Task: estimate the LAK on r2SCAN geometries result for a Zn atom (neighbours O at 1.93, 1.99 and 1.99 Å; nearest metal Zn at 2.83 Å; 1.96 Å from the defect) at an O vacancy (charge +1; the missing O was bonded to 1 In and 2 Zn; nearest metals Zn at 1.7 Å, Zn at 2.0 Å, In at 2.4 Å, In at 3.4 Å and Zn at 3.6 Å) in amorphous In-Zn mixed oxide with a molar In-to-Zn ratio of 1:1 (remark: not checked against measurements; a learned potential made the glass; the structure isn't a minimum in HSE06; it may ionize in a larger cell; the isotropic part lacks core polarization; this form is never the stable one in HSE06).
Answer: a_iso(⁶⁷Zn) 167 MHz, principal ⁶⁷Zn hyperfine coupling constant of smallest magnitude 156 MHz, ⁶⁷Zn hyperfine tensor eigenvalue of second-largest magnitude 160 MHz and ⁶⁷Zn hyperfine coupling Azz (largest-magnitude principal value) 186 MHz

Task: estimate the HSE06 on r2SCAN geometries result for a Zn atom (neighbours O at 1.89, 1.94, 1.96 and 2.07 Å; nearest metal In at 3.05 Å; 4.71 Å from the defect) at an O vacancy (charge +1; the missing O was bonded to 2 In and 1 Ga; nearest metals Ga at 1.8 Å, In at 2.1 Å, Zn at 3.3 Å, In at 3.5 Å and In at 3.7 Å) in amorphous InGaZnO4 with a low mass density of 4.75 g cm⁻³ (remark: not checked against measurements; a learned potential made the glass; the isotropic part lacks core polarization; this form is never the stable one in HSE06).
Answer: a_iso(⁶⁷Zn) 10.6 MHz, principal ⁶⁷Zn hyperfine coupling constant of smallest magnitude 9.9 MHz, ⁶⁷Zn hyperfine tensor eigenvalue of second-largest magnitude 10.0 MHz and ⁶⁷Zn hyperfine coupling Azz (largest-magnitude principal value) 11.9 MHz